Computed values

Crystal	Symmetry	Theory	Remark	HgTe–HgSe mixing energy (F-43m endmembers as reference) [meV per atom]
Hg4Te3Se	P-43m	rSCAN	doubtful: it includes the strain energy of another functional's geometry	8.478